formula & space group & theory & result \\
\hline
Sc$_6$SbP$_3$S$_2$ & #12 & DFT (r2SCAN) & product of resistivity and electron mean free path along the least favourable axis 23.0 ×10⁻¹⁶ Ω m² \\
K$_2$Mg$_5$Pb$_3$ & #139 & DFT (r2SCAN) & product of resistivity and electron mean free path along the least favourable axis 598 ×10⁻¹⁶ Ω m² \\
LaCuBi2 & P4/nmm & r²SCAN+rVV10 & product of resistivity and electron mean free path along the least favourable axis 65.4 ×10⁻¹⁶ Ω m² \\
Cu$_3$SnSe$_3$S & #8 & DFT (r2SCAN) & product of resistivity and electron mean free path along the least favourable axis 23.8 ×10⁻¹⁶ Ω m² \\
CoRhAl$_2$ & #123 & DFT (r2SCAN) & product of resistivity and electron mean free path along the least favourable axis 24.5 ×10⁻¹⁶ Ω m² \\
HfTiMnIn & P4mm & DFT (r2SCAN) & product of resistivity and electron mean free path along the least favourable axis 74.4 ×10⁻¹⁶ Ω m²; spin polarization of the current 17 % \\
NiZn$_2$ & #63 & DFT (r2SCAN) & product of resistivity and electron mean free path along the least favourable axis 13.3 ×10⁻¹⁶ Ω m² \\
Ag$_6$SnBi & #25 & DFT (r2SCAN) & product of resistivity and electron mean free path along the least favourable axis 20.6 ×10⁻¹⁶ Ω m² \\
Y$_4$Mg$_3$Ir$_2$ & #10 & DFT (r2SCAN) & product of resistivity and electron mean free path along the least favourable axis 20.9 ×10⁻¹⁶ Ω m² \\
Ho6RhBi2 & P-62m & r²SCAN+rVV10 & product of resistivity and electron mean free path along the least favourable axis 64.7 ×10⁻¹⁶ Ω m²; spin polarization of the current 62 % \\
Sr$_2$RuGaN & #123 & DFT (r2SCAN) & product of resistivity and electron mean free path along the least favourable axis 16.6 ×10⁻¹⁶ Ω m² \\
BaPt$_5$Si$_{12}$ & #12 & DFT (r2SCAN) & product of resistivity and electron mean free path along the least favourable axis 193 ×10⁻¹⁶ Ω m² \\
TaAuAl & I4mm & DFT (r2SCAN) & product of resistivity and electron mean free path along the least favourable axis 22.9 ×10⁻¹⁶ Ω m² \\
Y5CoIn2 & Pbam & DFT (r2SCAN) & product of resistivity and electron mean free path along the least favourable axis 62.4 ×10⁻¹⁶ Ω m² \\
La$_9$Mg$_3$Co$_2$ & #164 & DFT (r2SCAN) & product of resistivity and electron mean free path along the least favourable axis 19.6 ×10⁻¹⁶ Ω m²; spin polarization of the current -24 % \\
iron palladium & #129 & DFT (r2SCAN) & product of resistivity and electron mean free path along the least favourable axis 15.2 ×10⁻¹⁶ Ω m²; spin polarization of the current 50 % \\
LaPd$_3$Sn$_2$ & #12 & DFT (r2SCAN) & product of resistivity and electron mean free path along the least favourable axis 32.1 ×10⁻¹⁶ Ω m² \\
La$_3$Pd$_8$Zn$_3$ & #12 & DFT (r2SCAN) & product of resistivity and electron mean free path along the least favourable axis 23.1 ×10⁻¹⁶ Ω m² \\
Ni$_5$GaBi & #123 & DFT (r2SCAN) & product of resistivity and electron mean free path along the least favourable axis 20.0 ×10⁻¹⁶ Ω m² \\
WMoBeB & #38 & DFT (r2SCAN) & product of resistivity and electron mean free path along the least favourable axis 12.5 ×10⁻¹⁶ Ω m² \\
Ba$_2$Ag$_3$AuBi$_4$ & #115 & r²SCAN+rVV10 & product of resistivity and electron mean free path along the least favourable axis 93.3 ×10⁻¹⁶ Ω m² \\
La2NbN3 & C2/c & DFT (r2SCAN) & product of resistivity and electron mean free path along the least favourable axis 150 ×10⁻¹⁶ Ω m² \\
Sr$_2$Cu$_6$Zn$_3$ & #167 & DFT (r2SCAN) & product of resistivity and electron mean free path along the least favourable axis 14.7 ×10⁻¹⁶ Ω m² \\
Nb$_6$CrRu$_5$ & #65 & DFT (r2SCAN) & product of resistivity and electron mean free path along the least favourable axis 16.6 ×10⁻¹⁶ Ω m² \\
TlNiRu$_2$O$_8$ & #12 & r²SCAN+U & product of resistivity and electron mean free path along the least favourable axis 187 ×10⁻¹⁶ Ω m²; spin polarization of the current 100 % \\
CaLa$_3$Pd$_8$ & #160 & DFT (r2SCAN) & product of resistivity and electron mean free path along the least favourable axis 22.7 ×10⁻¹⁶ Ω m² \\
ScFe2BC & Cmcm & DFT (r2SCAN) & product of resistivity and electron mean free path along the least favourable axis 52.7 ×10⁻¹⁶ Ω m² \\
Mo$_2$MnB$_2$ & #127 & DFT (r2SCAN) & product of resistivity and electron mean free path along the least favourable axis 19.5 ×10⁻¹⁶ Ω m² \\
Y5Ru2Bi & I4/mcm & DFT (r2SCAN) & product of resistivity and electron mean free path along the least favourable axis 26.9 ×10⁻¹⁶ Ω m² \\
BaTi$_2$As$_2$ & #139 & DFT (r2SCAN) & product of resistivity and electron mean free path along the least favourable axis 27.2 ×10⁻¹⁶ Ω m² \\
Pt$_4$CuZn & #123 & DFT (r2SCAN) & product of resistivity and electron mean free path along the least favourable axis 13.8 ×10⁻¹⁶ Ω m² \\
W$_3$Mo$_4$ & #139 & DFT (r2SCAN) & product of resistivity and electron mean free path along the least favourable axis 8.41 ×10⁻¹⁶ Ω m² \\